Calculated properties

r²SCAN gives Co4As3PSeS3 (No. 146) a harmonic mean of the directional hole effective masses of 0.469 m_e, a highest zone-center phonon frequency of the computed cell of 405.2 cm⁻¹ and a ΔE_mix vs. R3 Co4P4SeS3 and R3 Co4As4SeS3 of -2.342 meV per atom.